Formula	Space group	Case	Functional	Remark	Result
quartz (silica)	P3221, #154	(Al_Si + V_O) complex, net spin 0 μB at charge +1 and 1 μB at charge 0, in a metastable form at charge 0	r²SCAN	one charge is never the lowest (negative U); one vibration describes it poorly; such barriers missed their lab check, and real ones can be far lower	classical capture barrier from the configuration-coordinate curves (hole capture at charge 0) 2.07 eV
an extra Pb atom in organosilicate glass (SiCOH) with CH2 as a quarter of its bridges	-	charge +1, Fermi level at mid-gap, mean over cells' lowest sites	DD-PBE0 on r2SCAN geometries	not checked against measurements; the glass is a bond-switching model	solution energy (against a free Pb atom) -0.66 eV
gaseous RuBr3	-	name: ruthenium tribromide	G0W0@ωB97X-D3(BJ)//ωB97X-D3(BJ)	not checked against measurements	binding energy of occupied level 1 (counted from the highest, with levels of like energy grouped) 9.5 eV; binding energy of occupied level 2 (counted from the highest, with levels of like energy grouped) 9.7 eV; binding energy of occupied level 3 (counted from the highest, with levels of like energy grouped) 10.1 eV; binding energy of occupied level 4 (counted from the highest, with levels of like energy grouped) 10.4 eV; binding energy of occupied level 5 (counted from the highest, with levels of like energy grouped) 10.4 eV; binding energy of occupied level 6 (counted from the highest, with levels of like energy grouped) 10.5 eV
gaseous ZnMeF	-	name: fluoro(methyl)zinc	binary-encounter-Bethe (BEB) theory on G0W0 levels//ωB97X-D3(BJ)	this method missed its lab check	peak total electron-impact ionization cross section 7.29 Å²
hydroxylated monoclinic HfO2(001), with 7.6 bridging OH per nm²	-	Cl atom (in Cl5Si2; bonded to Si; Cl-Si 2.04 Å; one of 2 alike) of the adsorbed product of the step O-H* + Si2Cl6 → O-Si(SiCl3)Cl2* + HCl (SiCl3 = trichlorosilyl), coverage 0.95 per nm²	r2SCAN on r2SCAN+rVV10 geometries	the product may have lower forms	Bader charge of Cl (ground state) -0.73 e; Bader charge of Cl (with the core hole, counting its charge) 0.02 e; adsorbate's gain of Bader electrons with the core hole (which overstates the charge transfer) 0.16; range of the initial-state Cl 2p3/2 shifts over the like atoms (highest less lowest) 0.21 eV
HZO	Pc, #7	(W_Hf + V_O) complex, polar orthorhombic phase, Hf and Zr in alternate (001) planes, charge -1, spin 1/2, on the O site with 1 Hf and 2 Zr at a mean 2.11 Å, about C1 symmetry, nucleus: Zr with 7 O at 2.03 to 2.32 Å, 3.44 Å from the atom with the most spin	PBEsol on HSE06 geometries	hardly checked against measurements for such a metal; this charge is never the stable one; the ground state is unsure; the isotropic part is numerically unsure by about 3 MHz; the isotropic part lacks core polarization	isotropic ⁹¹Zr hyperfine coupling a -8.38 MHz
reaction Co(iPr-amd)2* → Co(CH3CH(CH3)NC(CH3)NC(CH3)CH3)(iPr-amd)* + H* on Co/Si-terminated CoSi(100) precovered with 5.1 Cl per nm²	-	1.56 nm² cell, iPr-amd: N,N'-diisopropylacetamidinate	rev-vdW-DF2	this method missed its lab check on clean surfaces' barriers; it binds differently on the clean surface	energy of the transition state less that on the clean surface, both relative to the gas 2.92 eV
Ni2Al3	P-3m1, #164	freestanding NW (wire axis ∥ [2-1-10], D = 1.08 nm), 27 atoms per repeat, as Al16Ni11	r²SCAN	this method missed its lab check on elements' work functions	work function 4.18 eV
amorphous ternary oxide containing indium and gallium in a mole ratio of 2 to 1	-	O atom (bonded to 2 In and 1 Ga; 3.23 Å from the defect) at interstitial H (charge +1; as a hydroxyl; nearest metals In at 2.5 Å, In at 2.5 Å, In at 2.8 Å, In at 3.0 Å and In at 3.1 Å)	r²SCAN	such values missed their lab check; a learned potential made the glass	quadrupole coupling C_Q of ¹⁷O 3.76 MHz; field-gradient asymmetry η 0.66
amorphous SiOCN containing 11 atomic percent hydrogen (modeled as Si40O40N18C10H14)	-	reaction Si-N + HBr → Si-Br + H-N of one molecule with one Si-N bond, mean over 3 typical bonds	r2SCAN on r2SCAN+rVV10 geometries	the same calculation in r2SCAN+rVV10 missed its lab check on reaction energies; the glass is a bond-switching model; many such bonds gave no path; at some sites the attacked bond doesn't fully break	reaction energy (from the free gas and the empty glass, negative if favourable) 1.10 eV
(0001) surface of hexagonal La2O3, initially bare, after adsorbing 11.6 HBr per square nanometre	-	1.20 nm² cell	r2SCAN+rVV10	a rebuilt layer, which a real surface needn't reach	mean Bader charge before the modification (lifted surface La bonded to 2 Br of the added atoms) 2.09 e; mean Bader charge after the modification (lifted surface La bonded to 2 Br of the added atoms) 2.19 e; mean length of the intact back bonds to O before the modification (lifted surface La bonded to 2 Br of the added atoms) 2.508 Å; mean length of the intact back bonds to O after the modification (lifted surface La bonded to 2 Br of the added atoms) 2.481 Å
phosphosilicate glass with one P to eight Si (modelled as Si32P4O74)	-	reaction Si-O + H2S → Si-SH + H-O of one molecule with one Si-O bond, at one 1.61 Å bond picked as typical, with the attacked Si bonded to 4 O, and the leaving O to 2 Si at an angle of 158° to the bond	rev-vdW-DF2 on r2SCAN+rVV10 geometries	not checked against measurements; the glass is a bond-switching model	energy of the molecule beside the bond before it reacts (relative to the free gas and the empty glass) -0.14 eV